With GGA-PBEsol, we obtain for randomly distributed Ti_Rh substitutional defects in metallic rhodium (Fm3̄m) (c = 12.0/100 per lattice site) a typical d_NN(Ti–Ti) of 2.90 Å, a typical nearest-neighbor distance from Ti to Rh of 2.59 Å and a typical d_NN(Rh–Rh) of 2.64 Å.